monoclinic zirconium oxide, O vacancy defect, charge -1, spin 1/2, on the O site with 4 Zr at a mean 2.21 Å, about C1 symmetry, nucleus: Zr with 6 O at 2.11 to 2.22 Å, 3.31 Å from the atom with the most spin
functional: r2SCAN on HSE06 geometries
remark: hardly checked against measurements for such a metal; much of the isotropic part may be the PAW potential's error; the isotropic part is numerically unsure by about 3 MHz; the orbital term is left out, and may be large; the isotropic part lacks core polarization; in a test radical the isotropic part was over 25% off the all-electron value
isotropic ⁹¹Zr hyperfine coupling a: 23.3 MHz